Calculated properties

- silicon(IV) oxide (100) in I-42d, #122: r2SCAN ionization potential 8.66 eV [lab value: SiO2 (amorphous): ionisation energy 9.4 eV]
- Ba3FeMo2O9 in P4mm, #99: r2SCAN V/N 13.3 A^3/atom
- Au3Si4P4H in R3m, #160: PBEsol bulk modulus B 63 GPa
- HfNb2Cu in C2/m, #12: r2SCAN ρ_calc 10.23 g/cc, energy relative to competing phases 31 meV/atom, cohesive energy (E_coh) 5.84 eV/atom, electronic DOS g(EF) 1.01 per eV per atom
- TiNbRu2 (111) in Fm-3m, #225: PBEsol surface energy per unit area 2.64 J m⁻²
- La3ThSi8 in P6/mmm: phonons alone in r2SCAN, at 300 K mean free path of conduction electrons at 300 K with the r2SCAN meta-GGA 3.6 nm
- CoNi2Be3 in P-3m1, #164: r2SCAN line resistivity at 8 nm linewidth and 300 K (square cross-section, r2SCAN) 16.6 μΩ cm
- Cs3Ta3O6(BO3)2 in P31m, #157: r2SCAN heat of formation -2.79 eV/atom
- HfRe2B in Cmcm, #63: r2SCAN ρ_calc 16.95 g/cc, energy relative to competing phases 99 meV/atom, cohesive energy (E_coh) 7.41 eV/atom, electronic DOS g(EF) 0.62 per eV per atom
- wurtzite lanthanum mononitride in P6_3mc, #186: HSE06 theoretical minimum direct band gap 2.43 eV
- Lu2IrB2 in P4/mbm, #127: r2SCAN V/N 14.2 A^3/atom
- Cd3SeS2 in Fdd2, #43: r2SCAN+rVV10 total (electronic + ionic) dielectric constant 9.3